{"compound": "Ge7 Si5", "space_group": "#8", "method": "rev-vdW-DF2", "hole mass (harmonic mean over directions) [m_e]": 0.125}
{"compound": "cubic SrTiO3", "space_group": "#221", "system": "under biaxial strain of +1.5% in the (001) plane, other dimensions fixed", "method": "DFT-LDA", "remark": "doubtful", "hole mass (harmonic mean over directions) [m_e]": 1.128}